A (110)-oriented film of Ti₂MoMn₃ (roughly 8 Å in thickness, outermost Mn sites occupied by Fe) was studied in r²SCAN (remark: doubtful), where its work function equals 4.5 eV. Within WC, NiGe(101̄0) [P6/mmm] (5.7 Å thick film) is found to have a work function of 4.5 eV. Within HSE, Zr₃NO(0001) [R3̄] (10.4 Å thick film) is found to have a work function of 4.2 eV. Within GGA-PBEsol, TiRu₂Ni₃Al₄(1 1 0) [P4mm] (6.3 Å thick film) is found to have a work function of 4.7 eV. Within HSE, the (001) surface of Mo3Pd2N [P4132] (10.2 Å film) is found to have a work function of 4.2 eV. Within v2-sregTM, a (110)-oriented film of MgZr₂Pt (thickness ≈ 12 Å) is found to have a work function of 3.9 eV. A (001)-oriented film of ZrAgAl (~11 Å thick, indexed on the ordered crystal's axes, outermost Ag replaced by Au) was studied in GGA-PBEsol, where its work function equals 4.1 eV. Within GGA-PBEsol, a (100)-oriented film of CaScTaIr₂ (roughly 9 Å in thickness, outermost Ir sites occupied by Ru) is found to have a work function of 3.6 eV. Within MS-B86bl, the (100) surface of Ni3CuAl2 [Cmmm] (6.9 Å film) is found to have a work function of 4.4 eV. Within mTASK, RhSn₄(0 1 0) [Ccce] (11.5 Å thick film) is found to have a work function of 4.1 eV. TaWMo₂(1 0 0) [Immm] (11.1 Å thick film) was studied in GGA-PBEsol, where its work function equals 4.2 eV. Within GGA-PBEsol, Zr₆Ru₅Pd(0 0 1) [Immm] (20.7 Å thick film) is found to have a work function of 4.2 eV. Within rVV10+SOC, a (111)-oriented film of V (roughly 8 Å in thickness, outermost V sites occupied by Ta) is found to have a work function of 3.7 eV. The (100) surface of Y5AuSe4 [I4/m] (13.6 Å film) was studied in HSE, where its work function equals 2.7 eV. Within GGA-PBEsol, NiAu₄Cu₅(1 1 0) [P4/mmm] (7.9 Å thick film) is found to have a work function of 5.0 eV. Within DFT-LDA, Sc₇Co₂S₂(0 1 0) [Imm2] (20.3 Å thick film) is found to have a work function of 4.0 eV. Within HSE12s, a (101)-oriented film of Mg₅Zr₄ (~8 Å slab cut parallel to {103} of the tetragonal parent structure, with Zn occupying the outermost Mg sites) is found to have a work function of 3.7 eV. Within GGA-PBEsol, Sc₄Ir₂Rh(0001) [R3̄m] (14.6 Å thick film) is found to have a work function of 2.9 eV. A (110)-oriented film of PtPdTe₄ (~12 Å thick, indexed on the ordered crystal's axes, outermost Te replaced by Se) was studied in r²SCAN, where its work function equals 4.9 eV. Within mBEEF, AgCu₃(0 0 1) [Imma] (22.1 Å thick film) is found to have a work function of 4.3 eV. Within rev-vdW-DF2, HfRhAl(0 1 0) [Pnma] (8.5 Å thick film) is found to have a work function of 4.7 eV. AgAuS₂(0 1 0) [C2/m] (5.4 Å thick film) was studied in HSE, where its work function equals 5.5 eV. Within GGA-PBEsol, La₃Bi₂Te(112̄0) [P3̄m1] (6.9 Å thick film) is found to have a work function of 3.3 eV. Within GGA-PBEsol, TiVW(1 0 0) [P4/nmm] (10.8 Å thick film) is found to have a work function of 3.9 eV.